Simulation summary

Ca3MgSe4 [P-43m] / DFT (PBEsol) / average volume per atom: 32.2 Å^3/atom
Si₂Sn [Imma], -0.75% biaxial strain in the (001) plane / GFN1-xTB (tight binding) / strain energy per atom: 0.836 meV atom⁻¹ / mean in-plane stress σ∥ (positive = tensile): -0.647 GPa
Ta₄Ti [R3̄m] / DFT (PBEsol) / bulk resistivity at room temperature: 39.4 uOhm cm
BaGe₃Pd [I4mm], -3% uniaxial strain along [110] / HSE06 hybrid DFT / average volume per atom: 21.4 Å^3/atom
FrO₂Y [P6₃/mmc] / HSE06 hybrid DFT / calculated direct band gap: 4.301 eV / mh* (harmonic average over directions): 0.849 mₑ / isotropic shear modulus μ (Hill approximation): 41.59 GPa / aggregate Young's modulus Y (VRH): 107.1 GPa / c11: 191.5 GPa / c12: 58.70 GPa
CoO₂Se₂Sr₂Zn [P3m1] / PBEsol+SOC (remark: not the ground state) / net magnetic moment μ: 0.37 μB per atom
NiSi [Pmmn], +2.25% shear strain between [001] and [010] / vdW-DF3-opt2 / density of states within about 0.2 eV of the Fermi energy: 0.277 states/eV per atom / Fermi velocity averaged over the Fermi surface: 5.870 10⁵ m/s
GeN₂Sr [I4̄2d] / revM06 / calculated direct band gap: 5.858 eV